Relaxed structures from a DFT study of Zn on Hf's site near the interface of amorphous HfO2 on amorphous In3GaZn2O8

They can include metastable forms and reference structures, such as a clean host or a free molecule. Learned potentials proposed many of the starting structures, and made any amorphous part.

A periodic cell (Ga10Hf39In30O160Zn21), relaxed in r2SCAN:
260
Lattice="11 0 0 0 11 0 0 0 26.6804" pbc="T T T"
O 7.757 0.751 0.162
In 1.764 9.1 0.235
O 4.348 5.532 0.39
O 4.851 10.989 0.582
O 10.392 5.137 0.697
O 3.521 8.149 0.74
Ga 0.96 4.182 0.796
In 9.404 1.996 0.948
O 0.577 7.499 1.035
Zn 4.966 1.842 1.127
O 7.022 5.436 1.488
Zn 6.971 7.477 1.515
O 7.371 9.528 1.527
O 0.431 2.602 1.64
O 8.982 7.323 1.635
In 9.555 9.426 1.803
O 0.641 10.092 1.792
In 1.72 0.924 1.877
In 4.817 9.463 1.983
O 1.943 5.015 2.118
In 3.7 6.443 2.13
Zn 7.162 0.387 2.191
Zn 5.923 4.173 2.341
In 8.922 5.248 2.328
O 3.418 2.152 2.354
O 9.188 0.441 2.467
O 6.335 2.314 2.493
Ga 0.825 6.484 2.538
O 5.363 7.594 2.812
O 9.109 3.209 2.873
O 3.029 10.421 2.875
Zn 3.082 3.722 3.431
O 2.195 7.378 3.354
O 4.614 4.973 3.494
O 5.732 10.735 3.501
O 10.551 5.862 3.668
In 1.498 9.272 3.712
Zn 4.145 0.834 3.764
O 10.261 9.114 3.894
Zn 7.628 2.427 3.971
In 10.959 3.456 4.017
O 0.661 1.339 4.153
O 7.948 5.657 4.269
In 9.906 0.189 4.486
In 5.777 6.583 4.688
In 9.223 7.397 4.668
O 7.96 0.706 4.95
O 1.845 3.896 4.871
O 7.269 8.133 4.851
In 6.609 9.977 5.298
O 3.472 1.386 5.43
O 7.053 3.118 5.706
O 9.807 3.691 5.699
O 3.847 6.909 5.705
O 1.833 9.289 5.753
Ga 8.102 4.664 5.879
In 1.517 1.282 6.179
In 2.611 5.282 6.264
O 4.706 9.748 6.277
O 6.322 5.526 6.379
O 10.675 0.11 6.467
O 9.894 7.96 6.545
Ga 3.345 8.481 6.516
Ga 4.22 0.449 6.857
Zn 5.499 3.614 6.891
In 7.611 1.436 6.987
Zn 0.303 9.22 6.955
O 7.432 10.36 7.196
O 5.538 1.585 7.394
O 3.818 4.234 7.528
O 8.804 5.344 7.481
O 1.005 5.582 7.484
In 10.574 4.025 7.703
O 2.699 0.35 7.853
O 0.85 2.307 7.914
Ga 9.142 7.088 7.944
O 9.073 2.341 8.093
Zn 6.376 6.076 8.193
O 2.853 8.123 8.26
In 10.332 0.614 8.55
O 6.332 4.092 8.811
O 7.533 7.584 8.752
O 0.489 9.791 8.832
Zn 1.471 6.769 8.985
In 7.016 9.697 9.094
Zn 2.137 1.967 9.34
O 10.408 7.048 9.289
Zn 5.398 1.315 9.405
In 2.64 9.832 9.494
In 4.316 4.482 9.586
O 4.944 10.39 9.588
O 7.27 1.198 9.685
O 9.054 10.047 9.717
In 8.014 3.372 9.761
O 10.046 4.26 9.812
O 5.28 6.446 9.834
O 3.986 2.458 9.882
O 2.649 5.682 10.236
Ga 10.51 8.826 10.251
O 10.435 1.22 10.513
O 2.309 0.477 10.717
O 1.335 8.06 10.691
Ga 9.802 5.93 10.789
In 7.017 7.086 11.015
In 3.77 7.224 11.112
In 8.53 0.572 11.238
O 1.658 2.987 11.182
O 8.008 5.274 11.171
O 6.634 9.114 11.159
O 9.165 7.683 11.34
In 10.609 3.046 11.6
O 3.537 9.18 11.616
Ga 5.143 10.15 11.569
Zn 0.773 0.404 11.845
O 8.492 2.699 11.764
In 3.563 1.94 11.925
O 4.068 4.103 12.068
In 2.034 4.814 12.108
O 10.811 9.713 12.075
O 5.434 0.909 12.225
O 10.873 5.257 12.182
O 5.405 6.787 12.545
In 1.36 8.373 12.781
Zn 8.059 4.224 12.907
O 8.072 10.709 13.03
In 9.146 8.815 13.115
O 10.833 1.527 13.152
O 2.6 6.616 13.179
Ga 4.993 5.121 13.257
O 2.614 1.006 13.555
O 5.224 9.874 13.684
O 6.399 4.102 13.789
O 10.729 7.521 13.875
O 1.247 3.95 13.96
Zn 5.887 8.066 13.993
O 7.737 7.706 14.071
Hf 6.374 0.443 14.221
Zn 3.394 10.387 14.334
O 9.21 4.601 14.412
Hf 10.983 5.606 14.388
Zn 9.801 0.735 14.677
Hf 1.206 2.051 14.696
O 2.255 8.785 14.677
O 4.316 5.308 14.99
O 5.199 1.936 15.094
Hf 3.151 7.005 15.347
O 8.098 0.452 15.385
O 0.501 10.957 15.377
Zn 8.291 6.714 15.572
O 10.455 2.442 15.654
O 4.909 7.991 15.673
Hf 5.822 3.906 15.768
O 1.497 5.939 15.841
O 2.473 2.384 16.243
O 5.888 10.789 16.197
O 10.006 5.958 16.262
O 3.138 10.734 16.283
O 7.488 2.814 16.361
Hf 9.268 3.861 16.437
O 6.936 5.47 16.38
Hf 1.384 9.746 16.661
Hf 4.362 1.213 16.868
O 7.655 7.949 17.05
Hf 5.83 8.946 17.206
Hf 7.808 0.925 17.314
O 4.669 3.413 17.344
O 2.53 7.847 17.297
O 10.816 8.299 17.374
O 0.162 4.13 17.599
Hf 0.652 6.425 17.671
O 9.491 10.689 17.65
Hf 2.052 3.335 17.93
O 9.274 2.108 18.188
O 8.62 4.66 18.211
O 5.989 1.297 18.347
Hf 9.059 8.813 18.347
Hf 7.078 6.039 18.35
O 5.308 7.409 18.427
O 4.505 9.921 18.526
O 7.244 10.027 18.523
O 1.329 10.68 18.46
O 3.404 1.891 18.697
O 2.195 5.209 18.739
O 0.948 2.146 19.125
Hf 10.529 0.572 19.192
O 5.948 4.854 19.335
Hf 3.584 8.166 19.342
Hf 10.04 3.697 19.436
Hf 5.27 3.019 19.454
O 10.677 5.877 19.517
O 8.342 7.202 19.5
O 1.475 7.737 19.74
O 10.044 9.502 19.992
Hf 5.931 10.686 20.043
Hf 2.531 0.682 20.109
O 9.865 1.931 20.613
O 6.816 2.519 20.593
O 8.706 4.5 20.739
Hf 1.509 5.804 20.654
O 3.614 6.625 20.675
O 2.74 9.706 20.729
O 4.554 1.024 20.755
O 5.122 9.03 20.92
O 0.656 0.198 20.997
O 4.256 3.672 21.122
O 0.484 3.993 21.064
Hf 9.283 6.36 21.168
Hf 0.712 9.095 21.214
O 7.365 10.69 21.375
O 2.334 1.901 21.757
O 0.1 7.012 21.893
Hf 0.306 2.141 22.07
Hf 7.531 3.486 22.101
O 8.06 7.68 22.107
Hf 4.384 5.457 22.167
O 6.38 5.207 22.369
O 2.258 5.638 22.543
Hf 4.207 2.104 22.637
Hf 3.953 9.078 22.587
Hf 8.211 9.61 22.72
O 9.146 2.323 22.792
O 2.003 8.559 22.812
O 10.231 9.483 22.854
O 8.787 5.396 23.054
O 4.2 10.969 23.136
O 4.867 7.294 23.317
O 6.198 2.38 23.358
O 4.024 4.035 23.605
O 0.724 0.592 23.715
Hf 7.221 6.611 23.737
O 0.498 3.18 23.873
Hf 1.412 6.89 23.85
O 8.766 2.832 24.136
Zn 10.046 4.437 24.176
O 7.188 8.667 24.23
O 8.569 10.862 24.388
O 3.309 1.814 24.592
Hf 10.481 10.348 24.735
O 10.941 6.002 24.853
O 3.758 9.087 24.88
O 6.082 0.137 25.029
O 5.806 5.637 25.062
O 2.843 6.243 25.083
Hf 1.298 1.867 25.158
Hf 7.133 1.926 25.2
O 0.581 8.548 25.238
Hf 4.094 0.017 25.283
O 8.318 6.456 25.514
Hf 3.981 4.192 25.569
Hf 4.532 7.274 25.609
Hf 7.317 9.8 26.036
O 10.67 1.022 26.093
O 5.399 2.82 26.153
O 2.115 3.551 26.219
Zn 7.231 4.968 26.295
Hf 10.067 7.072 26.335
O 9.355 9.168 26.293
O 2.24 0.2 26.414
O 8.148 3.275 26.421
O 6.058 8.218 26.558

A periodic cell (Ga10Hf39In30O160Zn21), relaxed in r2SCAN:
260
Lattice="11 0 0 0 11 0 0 0 26.6804" pbc="T T T"
O 7.838 0.662 0.023
O 5.211 3.225 0.022
In 1.73 9.191 0.255
O 4.265 5.732 0.369
O 4.955 10.923 0.541
Ga 1.006 4.159 0.753
O 3.462 8.212 0.763
In 9.512 1.734 0.926
O 10.572 5.297 0.884
O 0.561 2.382 0.992
O 0.432 7.711 1.091
Zn 4.959 1.716 1.154
O 7.009 5.385 1.453
Zn 6.944 7.469 1.537
O 7.405 9.499 1.513
O 8.925 7.264 1.627
In 9.597 9.335 1.783
Zn 5.723 4.046 1.9
O 0.648 10.173 1.858
In 1.755 0.939 2.035
In 4.805 9.441 1.989
Zn 7.167 0.353 2.148
O 1.874 4.856 2.22
In 3.653 6.436 2.179
In 8.871 5.196 2.332
O 6.462 2.245 2.426
Ga 0.699 6.404 2.38
O 9.191 0.35 2.465
O 3.455 2.1 2.462
O 9.298 3.171 2.804
O 5.348 7.57 2.811
O 3.056 10.361 2.942
O 2.081 7.258 3.289
O 4.662 4.905 3.372
Zn 3.141 3.688 3.535
O 5.765 10.678 3.508
O 10.53 5.855 3.694
In 1.496 9.169 3.69
Zn 4.202 0.762 3.823
Zn 7.657 2.43 3.92
O 10.267 9.095 3.895
O 0.666 1.493 4.035
In 10.982 3.653 4.118
O 7.948 5.617 4.274
In 9.973 0.214 4.444
In 5.809 6.485 4.629
In 9.23 7.386 4.685
O 8.018 0.695 4.933
O 7.266 8.079 4.86
O 1.896 3.821 5.015
In 6.652 9.944 5.3
O 3.517 1.403 5.445
O 7.07 3.095 5.678
O 3.869 6.885 5.66
O 1.854 9.191 5.723
O 9.797 3.703 5.759
Ga 8.082 4.656 5.905
In 1.559 1.472 6.136
In 2.644 5.307 6.334
O 4.726 9.749 6.282
O 10.792 0.184 6.401
O 6.304 5.487 6.383
Ga 3.384 8.459 6.5
O 9.895 8.003 6.552
Ga 4.229 0.44 6.88
In 7.642 1.429 6.947
Zn 5.51 3.583 6.909
Zn 0.339 9.256 6.919
O 7.465 10.356 7.192
O 5.566 1.571 7.401
O 8.791 5.382 7.489
O 1.005 5.611 7.499
O 3.831 4.213 7.567
In 10.567 4.063 7.747
O 2.696 0.389 7.853
O 0.864 2.36 7.93
Ga 9.143 7.129 7.949
O 9.078 2.329 8.1
Zn 6.404 6.068 8.194
O 2.886 8.122 8.253
In 10.384 0.639 8.527
O 6.349 4.084 8.819
O 7.528 7.603 8.755
O 0.5 9.803 8.806
Zn 1.477 6.794 9.002
In 7.031 9.723 9.102
Zn 2.163 1.973 9.341
O 10.406 7.057 9.297
Zn 5.414 1.321 9.415
In 2.654 9.847 9.475
In 4.338 4.481 9.618
O 4.947 10.394 9.585
O 7.279 1.177 9.714
O 9.076 10.054 9.715
In 8.017 3.35 9.777
O 10.038 4.268 9.827
O 5.295 6.441 9.836
O 4.005 2.459 9.905
O 2.658 5.691 10.248
Ga 10.518 8.839 10.244
O 10.458 1.232 10.503
O 2.318 0.479 10.719
O 1.337 8.08 10.681
Ga 9.797 5.942 10.8
In 7.024 7.099 11.02
In 3.785 7.232 11.104
In 8.567 0.567 11.247
O 1.668 2.993 11.193
O 8.007 5.282 11.183
O 6.639 9.129 11.165
O 9.165 7.695 11.345
In 10.62 3.053 11.61
O 3.539 9.181 11.614
Ga 5.142 10.158 11.572
O 8.505 2.7 11.774
Zn 0.785 0.411 11.851
In 3.563 1.942 11.943
O 4.073 4.109 12.082
In 2.038 4.82 12.12
O 10.818 9.721 12.075
O 5.43 0.912 12.238
O 10.877 5.267 12.186
O 5.403 6.79 12.547
In 1.366 8.379 12.78
Zn 8.065 4.231 12.912
O 8.09 10.722 13.047
In 9.153 8.822 13.121
O 10.819 1.524 13.156
O 2.588 6.616 13.198
Ga 5.001 5.126 13.27
O 2.596 1.006 13.566
O 5.216 9.877 13.687
O 6.405 4.1 13.795
O 10.731 7.53 13.879
O 1.226 3.945 13.968
Zn 5.883 8.072 13.993
O 7.735 7.709 14.061
Hf 6.37 0.439 14.233
O 9.21 4.619 14.421
Hf 10.987 5.615 14.397
Zn 3.385 10.39 14.351
Zn 9.772 0.731 14.677
Hf 1.177 2.044 14.71
O 2.249 8.788 14.685
O 4.325 5.31 15.003
O 5.198 1.939 15.093
O 8.085 0.42 15.415
Hf 3.145 7.007 15.355
O 0.482 10.96 15.383
Zn 8.294 6.72 15.561
O 10.418 2.431 15.676
O 4.906 7.989 15.671
Hf 5.828 3.895 15.774
O 1.494 5.936 15.858
O 2.457 2.395 16.241
O 5.854 10.783 16.193
O 10.005 5.967 16.278
O 3.108 10.747 16.299
O 7.495 2.798 16.382
O 6.977 5.444 16.378
Hf 9.256 3.885 16.45
Hf 1.357 9.762 16.681
Hf 4.351 1.218 16.869
O 7.651 7.95 17.037
Hf 5.825 8.944 17.204
Hf 7.806 0.918 17.342
O 4.68 3.399 17.349
O 2.534 7.851 17.304
O 10.814 8.299 17.378
O 0.13 4.101 17.609
Hf 0.646 6.424 17.688
O 9.505 10.696 17.675
Hf 2.009 3.313 17.937
O 8.62 4.633 18.241
O 5.965 1.287 18.349
O 9.226 2.068 18.319
Hf 7.088 6.025 18.347
Hf 9.049 8.815 18.331
O 5.311 7.398 18.424
O 4.499 9.911 18.519
O 7.236 10.029 18.511
O 1.29 10.678 18.491
O 3.367 1.88 18.691
O 2.186 5.179 18.732
O 0.895 2.14 19.161
Hf 10.483 0.563 19.28
O 5.966 4.842 19.346
Hf 3.577 8.15 19.319
Hf 5.255 3.018 19.467
Hf 10.045 3.663 19.486
O 10.678 5.829 19.525
O 8.372 7.181 19.464
O 1.453 7.705 19.701
O 9.999 9.496 20.013
Hf 5.907 10.715 20.031
Hf 2.51 0.676 20.114
O 6.788 2.482 20.602
Hf 1.507 5.771 20.652
O 3.592 6.615 20.654
O 2.737 9.686 20.7
O 4.521 1.031 20.752
O 9.858 1.927 20.784
O 8.713 4.482 20.767
O 5.129 9.065 20.928
O 0.662 0.171 21.036
O 4.237 3.683 21.123
O 0.488 3.978 21.117
Hf 9.279 6.348 21.167
Hf 0.72 9.061 21.177
O 7.388 10.749 21.32
O 2.318 1.92 21.76
O 0.1 6.988 21.87
O 7.977 7.677 21.991
Hf 7.489 3.52 22.093
Hf 0.357 2.129 22.166
Hf 4.354 5.477 22.18
O 6.344 5.209 22.365
O 2.241 5.612 22.539
Hf 3.929 9.108 22.573
Hf 8.224 9.573 22.578
Hf 4.187 2.138 22.67
O 1.983 8.541 22.785
O 10.24 9.409 22.773
O 8.749 5.493 23.049
O 4.162 0.013 23.126
O 4.846 7.34 23.255
O 6.171 2.367 23.394
O 8.773 2.619 23.378
O 4.037 4.037 23.605
Hf 7.16 6.694 23.676
O 0.828 0.564 23.765
Hf 1.353 6.867 23.824
O 0.388 3.082 23.988
O 7.166 8.753 24.119
Zn 9.895 4.341 24.165
O 8.633 10.89 24.2
Hf 10.563 10.251 24.638
Hf 7.581 1.588 24.707
O 3.333 1.856 24.671
O 10.886 5.981 24.84
O 6.126 0.112 24.941
O 3.725 9.139 24.851
O 5.715 5.743 25.01
O 2.813 6.29 25.034
O 0.615 8.515 25.225
Hf 4.136 0.052 25.258
Hf 1.28 1.837 25.344
O 8.248 6.728 25.453
Hf 3.955 4.3 25.579
Hf 4.45 7.36 25.626
O 8.656 4.225 25.744
O 10.62 0.764 25.994
Hf 7.31 9.749 26.028
O 2.099 3.701 26.081
O 8.39 2.869 26.174
Zn 7.091 5.252 26.245
O 9.355 9.163 26.228
Hf 10.031 7.079 26.286
O 2.31 0.217 26.46
O 6.026 8.223 26.561

A periodic cell (Ga10Hf39In30O160Zn21), relaxed in HSE06:
260
Lattice="11 0 0 0 11 0 0 0 26.6804" pbc="T T T"
O 5.018 3.317 0.14
In 1.732 9.18 0.247
O 4.298 5.835 0.344
O 5.007 10.97 0.537
Ga 0.934 4.177 0.724
O 10.452 5.248 0.825
O 3.495 8.285 0.752
In 9.526 1.784 0.863
O 0.552 2.405 1.081
O 0.499 7.621 1.057
Zn 4.911 1.75 1.193
O 7.034 5.408 1.483
Zn 6.958 7.504 1.515
O 7.421 9.592 1.483
O 8.938 7.324 1.674
In 9.588 9.384 1.777
O 0.652 10.133 1.847
Zn 5.716 4.089 1.933
In 1.738 0.926 2.014
In 4.804 9.503 1.992
O 1.895 4.945 2.093
In 3.68 6.516 2.147
Zn 7.173 0.41 2.172
O 9.216 0.404 2.433
O 6.46 2.279 2.426
In 8.885 5.231 2.363
Ga 0.751 6.427 2.428
O 3.411 2.098 2.502
O 9.292 3.206 2.834
O 5.367 7.634 2.803
O 3.035 10.381 2.941
O 2.123 7.307 3.298
Zn 3.102 3.769 3.435
O 4.644 4.982 3.355
O 5.736 10.717 3.524
O 10.543 5.875 3.681
In 1.489 9.194 3.699
Zn 4.144 0.778 3.866
Zn 7.663 2.468 3.92
O 10.258 9.125 3.893
O 0.647 1.466 4.105
In 10.964 3.623 4.152
O 7.968 5.655 4.296
In 9.943 0.224 4.436
In 5.79 6.529 4.633
In 9.213 7.418 4.662
O 8 0.703 4.917
O 1.879 3.969 4.896
O 7.253 8.111 4.854
In 6.623 9.959 5.298
O 3.453 1.371 5.504
O 7.07 3.112 5.681
O 3.85 6.904 5.674
O 1.834 9.239 5.727
O 9.787 3.719 5.776
Ga 8.075 4.675 5.914
In 1.514 1.285 6.193
In 2.624 5.313 6.314
O 4.711 9.753 6.286
O 10.712 0.125 6.422
O 6.3 5.512 6.363
O 9.888 7.942 6.542
Ga 3.359 8.476 6.504
Ga 4.224 0.43 6.919
In 7.626 1.438 6.928
Zn 5.506 3.595 6.906
Zn 0.301 9.218 6.928
O 7.43 10.376 7.186
O 5.559 1.578 7.393
O 3.837 4.259 7.546
O 8.77 5.346 7.519
O 1.009 5.558 7.521
In 10.565 4.023 7.751
O 2.691 0.329 7.887
O 0.842 2.3 7.918
Ga 9.136 7.088 7.95
O 9.064 2.296 8.091
Zn 6.389 6.055 8.189
O 2.841 8.125 8.242
In 10.328 0.604 8.546
O 7.521 7.593 8.737
O 6.338 4.077 8.824
O 0.46 9.785 8.815
Zn 1.473 6.768 9.012
In 7.023 9.698 9.085
O 10.39 7.035 9.301
Zn 5.418 1.329 9.416
Zn 2.138 1.939 9.35
In 2.62 9.805 9.503
In 4.319 4.474 9.593
O 4.983 10.401 9.56
O 7.278 1.226 9.743
O 9.043 10.05 9.722
In 8.012 3.343 9.77
O 10.024 4.239 9.82
O 5.282 6.418 9.842
O 3.986 2.46 9.895
Ga 10.493 8.821 10.25
O 2.664 5.68 10.263
O 10.434 1.208 10.511
O 2.309 0.452 10.727
O 1.307 8.073 10.687
Ga 9.788 5.917 10.797
In 7.012 7.074 10.994
In 3.798 7.188 11.148
O 6.625 9.089 11.141
O 1.651 2.974 11.185
O 8.002 5.275 11.177
In 8.541 0.573 11.252
O 9.15 7.676 11.337
O 3.558 9.15 11.541
Ga 5.146 10.139 11.539
In 10.614 3.029 11.602
O 8.514 2.702 11.773
Zn 0.764 0.387 11.851
In 3.556 1.923 11.927
O 4.053 4.081 12.098
In 2.032 4.791 12.113
O 10.8 9.694 12.086
O 5.41 0.886 12.223
O 10.874 5.239 12.173
O 5.419 6.753 12.554
In 1.326 8.327 12.776
Zn 8.049 4.214 12.913
O 8.063 10.697 13.024
In 9.132 8.802 13.102
O 10.826 1.516 13.159
O 2.603 6.602 13.162
Ga 4.983 5.099 13.278
O 2.608 1.003 13.555
O 5.204 9.858 13.668
O 6.392 4.086 13.802
O 10.709 7.492 13.859
O 1.233 3.936 13.955
Zn 5.881 8.057 13.989
O 7.74 7.747 14.11
Hf 6.365 0.413 14.218
Zn 3.375 10.371 14.337
O 9.201 4.601 14.423
Hf 10.976 5.583 14.387
Zn 9.793 0.736 14.708
Hf 1.194 2.032 14.694
O 2.238 8.766 14.651
O 4.323 5.303 15.009
O 5.216 1.919 15.098
O 8.082 0.44 15.394
Hf 3.139 7.003 15.352
O 0.5 10.956 15.393
Zn 8.294 6.713 15.579
O 10.446 2.441 15.665
O 4.9 7.977 15.674
Hf 5.832 3.888 15.78
O 1.489 5.923 15.833
O 2.469 2.374 16.233
O 5.869 10.759 16.184
O 10.013 5.948 16.266
O 3.122 10.719 16.29
O 7.494 2.798 16.389
O 6.972 5.435 16.392
Hf 9.261 3.866 16.452
Hf 1.373 9.742 16.684
Hf 4.353 1.204 16.855
O 7.649 7.927 17.073
Hf 5.822 8.928 17.208
Hf 7.798 0.91 17.325
O 4.675 3.38 17.342
O 2.509 7.834 17.274
O 10.809 8.284 17.39
O 0.146 4.104 17.604
Hf 0.653 6.409 17.669
O 9.482 10.682 17.672
Hf 2.022 3.306 17.919
O 8.643 4.641 18.233
O 5.955 1.265 18.33
O 9.252 2.071 18.262
Hf 9.05 8.804 18.349
Hf 7.099 6.013 18.36
O 5.316 7.383 18.433
O 4.505 9.89 18.521
O 7.23 10.019 18.521
O 1.295 10.674 18.479
O 3.372 1.878 18.684
O 2.191 5.168 18.724
O 0.911 2.136 19.14
Hf 10.493 0.562 19.246
O 5.984 4.804 19.329
Hf 3.618 8.138 19.374
Hf 5.252 2.992 19.458
Hf 10.063 3.66 19.464
O 10.698 5.835 19.526
O 8.381 7.172 19.496
O 1.497 7.7 19.727
O 10.019 9.498 20.002
Hf 5.902 10.7 20.029
Hf 2.505 0.679 20.105
O 6.809 2.426 20.542
Hf 1.528 5.765 20.649
O 4.515 1.023 20.739
O 9.863 1.922 20.723
O 8.717 4.474 20.746
O 3.614 6.571 20.668
O 2.726 9.7 20.718
O 5.084 9.031 20.902
O 0.656 0.177 21.015
O 0.485 3.971 21.098
O 4.291 3.675 21.153
Hf 9.303 6.315 21.174
Hf 0.723 9.062 21.176
O 7.335 10.656 21.371
O 2.315 1.92 21.744
O 0.118 6.972 21.875
Hf 7.481 3.485 22.031
Hf 0.341 2.118 22.131
O 8.023 7.62 22.051
Hf 4.374 5.476 22.226
O 6.373 5.207 22.375
O 2.251 5.602 22.546
Hf 3.913 9.12 22.579
Hf 8.232 9.525 22.627
Hf 4.179 2.136 22.666
O 1.98 8.536 22.792
O 10.249 9.394 22.77
O 4.184 0.018 23.127
O 8.789 5.403 23.082
O 8.79 2.548 23.243
O 6.173 2.341 23.318
O 4.83 7.364 23.258
O 4.047 4.025 23.642
O 0.821 0.545 23.745
Hf 7.228 6.607 23.725
Hf 1.351 6.858 23.819
O 0.408 3.049 23.947
Zn 9.92 4.281 24.226
O 7.263 8.664 24.202
O 8.652 10.848 24.237
Hf 7.593 1.641 24.642
Hf 10.577 10.235 24.642
O 3.321 1.829 24.661
O 3.734 9.167 24.838
O 6.158 0.138 24.918
O 10.902 5.96 24.857
O 5.706 5.767 24.992
O 2.83 6.316 25.037
O 0.625 8.508 25.23
Hf 4.162 0.062 25.262
Hf 1.303 1.809 25.3
O 8.289 6.454 25.527
Hf 3.868 4.387 25.599
Hf 4.498 7.406 25.599
O 7.66 3.394 25.759
O 9.087 3.203 25.886
O 10.704 0.711 26.029
O 2.02 3.712 26.043
Hf 7.344 9.821 26.026
O 9.354 9.121 26.237
Zn 7.006 5.148 26.287
Hf 10.044 7.047 26.32
O 2.345 0.215 26.48
O 6.071 8.267 26.542
O 7.887 0.812 26.643
